Simulation summary

* InGaZnO4 in P2/m, Al on Zn's site next to Li on Zn's site, with its cations ordered, in its lowest form at each charge: HSE06 (remark: not checked against measurements) hydrostatic strain-induced shift in formation energy for charge state q = 0 at ΔV/V = -1.5% -141 meV, hydrostatic strain-induced shift in formation energy for charge state q = 0 at ΔV/V = +1.5% 128 meV, ΔE_form (-2% biaxial strain, (001) plane, q = 0) -136 meV, ΔE_form (+2% biaxial strain, (001) plane, q = 0) 93 meV, change in defect formation energy at -1% strain under uniaxial stress along [100], charge state 0 -23 meV, change in defect formation energy at +1% strain under uniaxial stress along [100], charge state 0 22 meV
* SiOCH model surface of methylated a-SiO2 (2.8 Si-CH3/nm², 1.4 OH/nm²), reaction benzaldehyde → C7H6O(CH3)* (in which the surface's Si-C bond parts, with what it took from the surface in brackets), 1.45 nm² surface unit cell: optB88-vdW//r2SCAN+rVV10 (remark: not checked against measurements; one patch of a glass that a learned potential made; the slab may have a lower form) adsorbed-product state energy with respect to the isolated reactants -1.64 eV
* amorphous oxide of In and Ga in the atomic ratio 3:1, O atom (neighbours Ga at 1.88 Å (which has 4 O), Ga at 1.94 Å (5 O), In at 2.12 Å (5 O); 2.93 Å from the defect) at an O vacancy (charge 0; the missing O was bonded to 3 In and 1 Ga; nearest metals Ga at 1.6 Å, In at 1.9 Å, In at 2.4 Å, In at 2.5 Å and In at 3.7 Å): r2SCAN ΔSCF (remark: not checked against measurements; a learned potential made the glass) O 1s core-level binding energy shift relative to the O average in the defect-free film 0.22 eV
* aqueous cleavage of the Si-O bond of Si(CH3)-O at a corner of the cage Si4O6, whose other corners bear H (a cluster model of a low-k organosilicate) by H3PO4, 1 M etchant, 3 more waters treated explicitly, associative channel: ωB97M-V/SMD//B3LYP-D4 (remark: this method missed its lab check) Gibbs energy of activation at 25 °C taken as the largest increase from the reactants or any preceding minimum 71.8 kJ mol⁻¹, lg(k/s⁻¹) per bond from Eyring theory at 25 °C and c(etchant) = 1 mol/L 0.2, common logarithm of the per-bond second-order rate constant k2 in L mol⁻¹ s⁻¹ (Eyring theory, 25 °C, infinite dilution) 0.2
* amorphous oxide of Ga and Zn in the atomic ratio 2:1, Zn atom (bonded to 5 O at 2.00 to 2.15 Å), sample 1, generated by quenching, no defect introduced: r2SCAN (remark: such values missed their lab check; a learned potential made the glass) ⁶⁷Zn quadrupole coupling C_Q (eQV_zz/h) 15.5 MHz, ηQ 0.18
* epsilon-Ti2N in #136: rev-vdW-DF2 (remark: not checked against measurements) Gibbs free energy of formation at 200 °C from solid Ti and N2 gas at 1 bar (harmonic approximation) -1.258 eV atom⁻¹, Gibbs free energy of formation at 300 °C from solid Ti and N2 gas at 1 bar (harmonic approximation) -1.222 eV atom⁻¹, Gibbs free energy of formation at 400 °C from solid Ti and N2 gas at 1 bar (harmonic approximation) -1.187 eV atom⁻¹
* gas-phase reaction e + SiCl3(NSi2H6) → SiCl2(NSi2H6) + Cl⁺ + 2e: PBE0-D3(BJ)//ωB97X-D3(BJ) (remark: not checked against measurements) minimum energy thermochemically required for the reaction at 0 K 17.65 eV
* (110) SrTiO3/BaTiO3 perovskite SL, 2 and 2 cation planes in turn, stress-free, space group Pc, pseudocubic axes a ≤ b: r2SCAN+rVV10 (remark: not checked against measurements; omits the quantum motion that keeps real SrTiO3 non-polar) avg. Ti polar shift ∥ a 0.085 Å, avg. Ti polar shift ∥ b 0.085 Å, site-averaged Ti polar displacement δc 0.061 Å
* Ta(NMe2)5 adsorbed on β-Si3N4(0001) with 6.0 NH2 and 6.0 NH per nm², molecularly adsorbed at 0.67 per nm²: RPBE-D3//r2SCAN+rVV10 (remark: not checked against measurements) E_slab+ads − E_slab − E_ads,free -0.75 eV
* F-terminated m-HfO2(-111) (18.3 F nm⁻²), O atom (bonded to Mo) of intact adsorbed MoO2Cl2, coverage = 0.76/nm2: HSE06 ΔSCF on r2SCAN+rVV10 geometries (remark: not checked against measurements; the surface is metastable, as it has a lower form; a bond of the surface opens) O 1s binding energy shift relative to O bonded to Mo in gas-phase MoO2Cl2 0.25 eV
* polar orthorhombic (Pca21) HfO2 with Mn on 3.12% of the cation sites and compensating vacancies on 1.56% of the O sites, stress-free, one Hf31MnO63 SQS, homogeneous ferroelectric reversal, oxygen shifting across the cation planes via the Pbcm phase: LDA (remark: not checked against measurements) ferroelectric switching barrier 158.3 meV per formula unit, E_reversed − E_initial (dopants fixed in place) 0.0 meV per formula unit, ferroelectric polarization Ps along c, half of the total reversal 2P_s 66.2 μC/cm2
* the gas-phase dissociation BCl2(StBu) → BCl(StBu) + Cl: B2GP-PLYP-D3(BJ)//ωB97X-D3(BJ) (remark: not checked against measurements) bond cleavage energy at 0 K 4.88 eV
* the reaction Al(N(CH3)2)3* + CuCl* → Al(N(CH3)2)3Cl* + Cu* on Al-terminated θ-CuAl2(001): rev-vdW-DF2 (remark: this method missed its lab check; the surface itself rearranges) ΔE‡ from the separately adsorbed reactants 0.80 eV
* gaseous MoOCl(OiPr)⁺, doublet, cation of: chloro(isopropoxo)oxomolybdenum: ωB97X-D3(BJ) Hirshfeld spin population on the Cl atom 0.03, Hirshfeld spin population on the isopropoxide ligand 0.04
* surface reaction AlHI2_ads → AlHI_ads + I_ads on RhAl(110), Al/Rh termination: harmonic transition-state theory on r2SCAN+rVV10//rev-vdW-DF2 (remark: the same calculation in rev-vdW-DF2 missed its lab check on barriers) log10 of the reaction probability per incident gas molecule at 300 °C 0.0
* mono-Cl-terminated Si(100)-(2×1) (one Cl bonded to each dimer atom), etch step (*Si)SiCl3 + Cl2(g) → *SiCl + SiCl4(g) (Cl2 breaking the last Si-Si back bond; once the site has reacted with 2 Cl2; Ge in place of one of the site's Si neighbours), surface unit cell of 1.18 nm²: r2SCAN+rVV10 (remark: includes the strain of a crowded layer) ΔZPE of reaction (separated reactants → separated products) 0.05 eV
* 4H-polytype SiC, (000-1) surface with bilayer steps, remaining dangling bonds terminated by H, reaction CH3* + H* → CH4(g) (recombinative desorption) at an atom of a step's edge and a top atom bonded to it (Si-CH3 and C-H), surface cell area 2.62 nm²: r2SCAN+rVV10 d(C–H) at the TS (bond formed) 1.33 Å, R(Si-C) in the transition-state geometry, bond broken 2.15 Å, R(C-H) in the transition-state geometry, bond broken 1.63 Å, νi(TS), lower bound 1284 cm-1
* HNMe2 adsorbed on Ge(100)-(2×1), with one Cl on each dimer atom, coverage 0.78 per nm², intact: r2SCAN+rVV10 Bader charge on the adsorbate (net, positive for electron loss) 0.22 e, change in vacuum level on adsorption -0.90 eV
* Al(111) surface, no adsorbates or surface termination groups, reaction Mo(CO)6 → Mo(CO)5* + CO* (dissociative adsorption), surface cell area 1.10 nm²: r2SCAN+rVV10 (remark: this method missed its lab check on barriers) activation energy with respect to the adsorbed reactant 0.77 eV, transition-state energy relative to the separated reactants 0.41 eV, reverse barrier 1.03 eV, effective energy barrier (largest climb from any state to any later state on the path) 0.77 eV
* gas-phase dissociative electron attachment e⁻ + NiCp(OH) → NiCp⁻ + OH: r2SCAN-D4//ωB97X-D3(BJ) (remark: not checked against measurements; a ground state's spin is unsure) minimum energy thermochemically required for the reaction at 0 K 3.44 eV
* iron–strontium neutral-atom pair in isolation, collision: head-on, energy: CM frame, electronic state: lowest found: scalar-relativistic LDA (remark: not checked against measurements) internuclear separation at closest approach for E = 1 eV 1.703 Å, internuclear separation at closest approach for E = 3 eV 1.606 Å, internuclear separation at closest approach for E = 10 eV 1.428 Å, internuclear separation at closest approach for E = 30 eV 1.235 Å, internuclear separation at closest approach for E = 100 eV 1.001 Å, internuclear separation at closest approach for E = 300 eV 0.797 Å
* aqueous [Sr(H3SiO4)(H2O)6]⁺, dodecahedral, singlet, ligand bound by 1 O and 1 OH, protonated at O ×2 and coordinated O; ligand, in any protonation state: silicate: ωB97M-V/SMD//B3LYP-D4 with 12 explicit outer waters total IAO charge of the explicit outer hydration shell 0.43 e
* a-SiOCN (11 at.% H, Si40O40N18C10H14 supercell), reaction Si-O + NH3 → Si-NH2 + H-O of one molecule with one Si-O bond, breaking one 1.65 Å bond picked so that both TS and product lie low in energy, where the target Si bonds to 2 O and 2 N and the outgoing O has 2 bonds to Si meeting at 134°: transition-state theory on r2SCAN+rVV10 (remark: not checked against measurements; the glass is a bond-switching model; no tunnelling or back reaction) log10(A/s⁻¹) at 900 °C (ZPE term included in A) 10.1
* reaction Sc(Me-amd)* + H* → Sc* + HMe-amd* on Al/Sc-terminated Al3Sc(111), HMe-amd: N,N'-dimethylacetamidine, Me-amd: N,N'-dimethylacetamidinate: harmonic transition-state theory on optB88-vdW//rev-vdW-DF2 (remark: the same calculation in rev-vdW-DF2 missed its lab check on barriers; the saddle is only one stage's, and another may be higher; the barrier may be too low, as DFT didn't follow the whole path; DFT didn't follow the whole path) log₁₀(k1/s⁻¹), forward step, per site with θ = 1 for each adsorbed reactant, T = 200 °C -15.5, log₁₀(k1/s⁻¹), forward step, per site with θ = 1 for each adsorbed reactant, T = 300 °C -10.8, log₁₀(k1/s⁻¹), forward step, per site with θ = 1 for each adsorbed reactant, T = 400 °C -7.5, log10(k_rev/s⁻¹) at 300 °C, per site at unit coverages 6.8